NiMnF6 (R-3): theory against experiment

### Curie temperature
| source | value | notes |
|---|---|---|
| r2SCAN+U fit to orders, Monte Carlo | 45 K | calculated |
| r2SCAN+U | 45 K | calculated |
| experiment | 39 K | ordered VF3 type |

### Net moment
| source | value | notes |
|---|---|---|
| HISS | 0.625 μB/atom | calculated |
| TASK | 0.625 μB/atom | calculated |
| DFT-PBEsol | 0.625 μB/atom | calculated |
| DFT-r2SCAN | 0.625 μB/atom | calculated |
| PBE+U | 0.625 μB/atom | calculated |
| sX-LDA | 0.625 μB/atom | calculated |
| BLYP | 0.623 μB/atom | calculated |
| DFT-HSE06 | 0.625 μB/atom | calculated |
| r2SCAN+rVV10 | 0.625 μB/atom | calculated |
| DFT-PBE | 0 μB/atom | calculated |
| PBEsol+SOC | 0.625 μB/atom | calculated |
| vdW-DF2 | 0.625 μB/atom | calculated |
| revPBE0 | 0.625 μB/atom | calculated |
| r2SCAN+U | 0.625 μB/atom | calculated |
| experiment | 0.569 μB | saturation moment per atom, LiSbF6 type, 4.2 K, magnetization vs 1/H |